Computed values

Task: estimate the DFT (r2SCAN) result for LiZnAl4Sb5 [I-4].
Answer: V/N 27.0 Å^3/atom

Task: estimate the DFT (r2SCAN) result for Cs2C3O7 [P2_1].
Answer: V/N 18.8 Å^3/atom